DFT results

DFT-PBEsol run on BaAl2S4 in I422 finished: volume = 25 Å³/atom
PET-OMat-S (machine-learned potential) run on Y3ScAl4 in P4/mmm, no. 123 finished: volume = 22 Å³/atom